PBEsol gives the (100) surface of K2S3 in Cmc21 (7.2 Å film) a VBM depth below vacuum of 4.71 eV. r2SCAN gives a neutral Ir-on-Sn antisite defect (4-fold site) in Sn2Ir2Ca in P4/nmm (30-site supercell, all Δμ = 0 relative to the elemental phases) a formation energy of 1.29 eV. rVV10 predicts that a 2D form of NiMnS4 in C2/m (2-layer stack) has a work function of 5.96 eV. r²SCAN-L gives a neutral Cu-on-Ti antisite defect in Al3Cu3Ti2 in Pmmm (32-site supercell, all Δμ = 0 relative to the elemental phases) (remark: doubtful: it includes the strain energy of another functional's geometry) a formation energy of 0.98 eV.